β-Si3N4 in P63/m, Al incorporated on the Si sublattice next to a vacancy on the N sublattice, charge +1, spin 1/2, on the N site with 3 Si at a mean 1.73 Å, about Cs symmetry, nucleus: N with 3 Si at 1.69 to 1.76 Å, 1.69 Å from the atom with the most spin, mean of 2 alike, the higher in isotropic coupling's size of 2 such | PBEsol on HSE06 geometries (remark: this charge is never the stable one) | a_iso(¹⁴N): 4.91 MHz | b(¹⁴N) in A∥ = a + 2b: 1.61 MHz | ¹⁴N quadrupole coupling constant e²qQ/h: -2.08 MHz | Voronoi spin population of the atom: 0.031 electrons
wurtzite GaN in P63mc, B on Ga's site next to a vacancy of Ga, charge -1, spin 1, about C1 symmetry, nucleus: N with 1 B at 1.60 Å and 2 Ga at 1.99 to 2.00 Å, with the most spin | r2SCAN on HSE06 geometries (remark: in a test radical the isotropic part was over 25% off the all-electron value) | a_iso(¹⁴N): 30.4 MHz | b(¹⁴N) in A∥ = a + 2b: 19.1 MHz
AlN, Al self-interstitial, charge +2, spin 1/2, about C3v symmetry, nucleus: N with 4 Al at 1.88 to 1.90 Å, 4.72 Å from the atom with the most spin, mean of 3 alike | HSE06 (remark: this charge is never the stable one; rough, as it's sensitive to the k-mesh) | a_iso(¹⁴N): 3.06 MHz | b(¹⁴N) in A∥ = a + 2b: 0.14 MHz
monoclinic HfO2 in P21/c, Al incorporated on the Hf sublattice next to N incorporated on the O sublattice, charge +3, spin 1/2, on the O site with 3 Hf at a mean 2.08 Å, about C1 symmetry, nucleus: N with 2 O at 1.30 to 1.35 Å, 1 Al at 1.92 Å and 1 Hf at 2.84 Å, part of the defect and with the most spin | r2SCAN on HSE06 geometries (remark: in a test radical the isotropic part was over 25% off the all-electron value) | a_iso(¹⁴N): 52.4 MHz | b(¹⁴N) in A∥ = a + 2b: 34.3 MHz
HfZrO4 in Pc, N on O's site, polar orthorhombic phase, Hf and Zr in alternate (001) planes, charge 0, spin 1/2, on the O site with 2 Hf and 1 Zr at a mean 2.11 Å, about C1 symmetry, nucleus: N with 2 Hf at 2.10 to 2.18 Å and 1 Zr at 2.20 Å, part of the defect and with the most spin | PBEsol on HSE06 geometries (remark: this charge is never the stable one) | a_iso(¹⁴N): 15.0 MHz | b(¹⁴N) in A∥ = a + 2b: 33.0 MHz | ¹⁴N quadrupole coupling constant e²qQ/h: 5.62 MHz | Voronoi spin population of the atom: 0.755 electrons
ZnO, Cu incorporated on the Zn sublattice next to N incorporated on the O sublattice, charge +2, spin 1, about Cs symmetry, nucleus: N with 1 O at 1.36 Å, 1 Cu at 1.87 Å and 1 Zn at 2.13 Å, part of the defect and with the most spin | DD-PBE0 on HSE06 geometries | a_iso(¹⁴N): 31.8 MHz | b(¹⁴N) in A∥ = a + 2b: 16.0 MHz | ¹⁴N quadrupole coupling constant e²qQ/h: 4.02 MHz | Voronoi spin population of the atom: 0.997 electrons
Si2N2O in Cmc21, O on N's site next to a vacancy of N, charge -1, spin 1/2, about C1 symmetry, nucleus: N with 3 Si at 1.69 to 1.88 Å, 1.88 Å from the atom with the most spin | r2SCAN on HSE06 geometries (remark: in a test radical the isotropic part was over 25% off the all-electron value) | a_iso(¹⁴N): 64.0 MHz | b(¹⁴N) in A∥ = a + 2b: 2.65 MHz
h-BN in P63/mmc, vacancy on the B sublattice next to an interstitial H atom, at the measured lattice, charge 0, spin 1, about C2v symmetry, nucleus: N with 1 H at 1.02 Å and 2 B at 1.42 Å, 2.76 Å from the atom with the most spin | PBEsol on HSE06 geometries | a_iso(¹⁴N): 5.12 MHz | b(¹⁴N) in A∥ = a + 2b: 2.32 MHz | ¹⁴N quadrupole coupling constant e²qQ/h: 1.61 MHz | Voronoi spin population of the atom: 0.063 electrons